Computed values

Sr3In2Al2 [Immm, No. 71] by r²SCAN → free-carrier plasma energy without interband screening 2.79 eV, minimum principal-axis bare plasma energy ħω_p,min 1.59 eV, lowest plasmon energy 10.75 eV, plasmonic FOM (−Re ε/Im ε) at 633 nm 0.24, absorptance averaged over the solar spectrum in the opaque limit 49 %, daylight transmittance of a 10 nm film 34 %
Y2H2Br3Cl [P3m1, No. 156] by r2SCAN+rVV10 → E_form -1.8 eV/atom
Ru2TeSe3 [Pm] by HSE06 → calculated Eg^SOC 0.07 eV
SrCoPaO5 [C2/c, No. 15] by r2SCAN+U → electron occupation of the 3d subshell per cobalt atom 6.8, normalized first moment of the occupied Co 3d projected density of states about the VBM -4.41 eV, electron occupation of the 6d subshell per protactinium atom 1.6, normalized first moment of the occupied Pa 6d projected density of states about the VBM -3.26 eV, electron occupation of the 5f subshell per protactinium atom 1.5, normalized first moment of the occupied Pa 5f projected density of states about the VBM -1.94 eV
SrZnSnF6 [P312, No. 149] by r²SCAN → E_form -2.9 eV/atom
Rb2SrRu2O7 [I4/mmm] by r²SCAN → electron mass m* in the basal (ab) plane 0.17 m0
ScVCl6 [C2/c] by r2SCAN+U+rVV10 → electron effective mass 8.10 m0
SrCaGa [Pnma, No. 62] by r²SCAN → principal EFG component Vzz at the Sr site 3.15 ×10²¹ V/m², Sr-site field-gradient asymmetry parameter 0.30, magnitude of e²qQ/h at the Sr site 23.2 MHz, highest Sr NQR frequency 3.85 MHz, principal EFG component Vzz at the Ca site 0.81 ×10²¹ V/m², Ca-site field-gradient asymmetry parameter 0.54
FrLaMnSe3 [Cmcm, No. 63] by HSE06 → calculated smallest direct band-gap energy Eg,dir 2.91 eV, calculated Eg^SOC 2.88 eV
Sr2Pd3GeSb4 [P-4m2] by r²SCAN → calculated Eg^SOC 0.00 eV
Ti2Pd3Zn [P4mm] by r²SCAN → stiffness matrix element C11 189 GPa, stiffness matrix element C12 176 GPa, stiffness matrix element C13 124 GPa, stiffness matrix element C33 268 GPa, stiffness matrix element C44 68.9 GPa, stiffness matrix element C66 115 GPa
LiPuBr3 [P21/m] by r2SCAN+rVV10 → calculated band gap 0.2 eV
Hf2Ni3CuAl2 [P3m1] by r²SCAN (remark: metallic, and in good metals electrons carry most of the heat) → K/μ 1.87, speed of sound (longitudinal) 5.45 km s⁻¹, shear-wave speed cs 3.04 km s⁻¹, vm 3.39 km s⁻¹, Debye temperature TD 415 K, minimum lattice thermal conductivity 1.1 W/mK
Zr3Ge2 [P4/mbm] by r²SCAN (remark: metallic, and in good metals electrons carry most of the heat) → κe at room temperature (Wiedemann–Franz, PBEsol) 22 W/mK, K/μ 1.53, speed of sound (longitudinal) 5.85 km s⁻¹, shear-wave speed cs 3.46 km s⁻¹, vm 3.83 km s⁻¹, Debye temperature TD 424 K, minimum lattice thermal conductivity 0.98 W/mK
NaCuScCl5 [C2/c, No. 15] by r²SCAN → E_form -1.9 eV/atom
NaLiAl4Si2O10(OH)2 [C2, No. 5] by r2SCAN shifted to the HSE06 gap → long-wavelength limit of the optical refractive index n∞ 1.59, ε_inf 2.53, real part of the complex refractive index at 589 nm 1.60, long-wavelength birefringence 0.003, birefringence at a wavelength of 589 nm 0.004, Abbe number Vd 83 [experiment: NaLiAl4Si2O10(OH)2 (ephesite): refractive index 1.624 (at 589 nm, middle principal value)]